Calculated properties

Q: What does r2SCAN give for a neutral H interstitial in V5Ga3 (space group I-4m2) (32-atom cell)?
A: The largest shift of a host atom is 0.114 Å.

Task: estimate the PBEsol+SOC result for Sb_Ge in orthorhombic copper metagermanate (with 25% antimony) (remark: not the ground state).
Answer: net spin moment of the cell 1.038 μB, largest spin moment on one atom 0.177 μB and largest orbital moment on one atom, in size 0.019 μB

Q: What does HSE06 give for Ni substituting for Pd in LaPd2F8 (space group C2/m) (1 in 6) (remark: doubtful: the cells may be in different spin or electronic states, so their differences needn't come from the stated change)?
A: The density of states within about 0.4 eV of the Fermi level is 0.014 states/eV per atom.

Q: What does r2SCAN+D3(BJ)-ATM give for Sn_La in Ba2LaTaO6 (space group No. 148) (site fraction 1/4) (remark: doubtful: it includes the strain energy of another functional's geometry)?
A: The substitution energy is 6.16 eV.

Q: What does r2SCAN+rVV10 give for an isolated sheet of In2ZrSe3 (space group No. 11) (1L)?
A: The formation energy is -0.89 eV per atom.

Task: estimate the r2SCAN result for S_Se^{0} in a sheet of NbWS3Se (periodic cell with 36 atoms).
Answer: height between the outermost atoms 3.253 Å, mean outward shift of the defect site's first shell of neighbours -0.014 Å and largest shift of a host atom 0.064 Å

Q: What does r2SCAN give for HfZrTiSiO8 (space group No. 82) (remark: doubtful: it includes the strain energy of another functional's geometry)?
A: The formation energy is -3.51 eV per atom.

Q: What does PBEsol give for Hf2FePtSb2 (space group No. 122)?
A: The formation energy is -0.77 eV per atom.

Q: What does r2SCAN give for Mg2Au (space group C2/m)?
A: The lattice constant a is 4.855 Å, the lattice constant b is 4.850 Å, the lattice constant c is 5.293 Å, the density is 7.355 g/cm³, the mean distance to the nearest neighbour is 2.823 Å and the mean distance from Au to its 8 nearest neighbours is 2.825 Å.

Task: estimate the LDA result for a (110)-oriented Hf2NiAg3 surface (space group No. 99) (9.7 Å thick) (remark: doubtful: it includes the strain energy of another functional's geometry).
Answer: surface energy 1.70 J/m²

Q: What does PBEsol give for ordered ScZr0.5Ti1.5MnP2 (space group No. 8)?
A: The formation energy is -1.03 eV per atom.

Q: What does HSE12 give for a (101)-oriented ordered Mg0.8Zn0.2Y surface (space group No. 123) (10.8 Å thick) (remark: doubtful: it includes the strain energy of another functional's geometry)?
A: The surface energy is 1.12 J/m².